Task: estimate the r2SCAN+rVV10 result for Ge5Sn [P-3m1, trigonal].
Answer: atomic volume 24.5 Å^3/atom